ordered PbS0.5Se0.5 (P4/nmm, tetragonal), -0.75% biaxial strain in the (001) plane by DFT (PBEsol) => volume 26.7 Å³/atom
ZrSe (P63/mmc, hexagonal) by DFT (LDA) => volume 18.9 Å³/atom